Simulation summary

PET-OMat-S (machine-learned potential) gives Ba2BiVO6 [P4/mmm] a bulk modulus of 113 GPa.

PBEsol gives Zn4STe3 [Pmm2] a bulk modulus of 55 GPa.

Experimentally, SiC (F-43m) has a bulk modulus of 224 GPa (β (cubic)). PBEsol predicts that 3C-SiC [F-43m] has a bulk modulus of 221 GPa.

PBE predicts that trigonal SnSi5 [No. 156] has a bulk modulus of 73 GPa.

In the lab, Se (P3121) shows a bulk modulus of 9.1 GPa (hexagonal, 298 K). PBE+D3 gives trigonal Se (selenium) [No. 152] a bulk modulus of 20 GPa.

PET-OMat-S (machine-learned potential) gives hexagonal MoSiC2 [No. 186] a bulk modulus of 199 GPa.

GFN1-xTB (tight binding) gives Ga3Al2PAs4 [R3m] a bulk modulus of 63 GPa.

SevenNet-0 (machine-learned potential) gives rhombohedral InScGaAlS6 [No. 146] a bulk modulus of 78 GPa.

PBE predicts that LuGa3 [Pm-3m] has a bulk modulus of 69 GPa.

MACE-MPA-0 (machine-learned potential) predicts that monoclinic Al5As4Sb [No. 8] has a bulk modulus of 74 GPa.

r2SCAN+D3(BJ)-ATM gives cubic In4Bi3Sb [No. 215] a bulk modulus of 39 GPa.

PBE predicts that In3GaNAs3 [Pm] has a bulk modulus of 61 GPa.

PBE predicts that PdS [P42/mmc] has a bulk modulus of 98 GPa.

When CdTe (phase not stated) is measured, the bulk modulus is 42.4 GPa (298 K, adiabatic, from measured elastic constants). BLYP gives wurtzite cadmium telluride a bulk modulus of 32 GPa.

MEAM (force field) gives orthorhombic MnCoNi2 [No. 47] a bulk modulus of 182 GPa.

PBE gives L12 PdCu3 [Pm-3m] a bulk modulus of 147 GPa.

EAM (force field) gives orthorhombic Ti3MoAl8 [No. 38] a bulk modulus of 57 GPa.

LDA gives tetragonal CdGaAlSe4 [No. 82] a bulk modulus of 41 GPa.

In the lab, SnS (alpha) shows a bulk modulus of 36.6 GPa. PBEsol gives NaCl-type tin monosulfide a bulk modulus of 61 GPa.

PBEsol predicts that Ta2Cl [C2/m] has a bulk modulus of 129 GPa.

MACE-MPA-0 (machine-learned potential) gives Sr2ZrTiO6 [Amm2] (started as Amm2) a bulk modulus of 123 GPa.

MACE-MPA-0 (machine-learned potential) gives monoclinic ZnSnO3 (zinc metastannate) [No. 8] a bulk modulus of 98 GPa.

PBE+D3(BJ) predicts that tetragonal NbF5 (niobium pentafluoride) [No. 87] (in the unit cell of BiF5) has a bulk modulus of 11 GPa.

MACE-MPA-0 (machine-learned potential) gives rhombohedral TiTa2NbCo8 [No. 160] a bulk modulus of 223 GPa.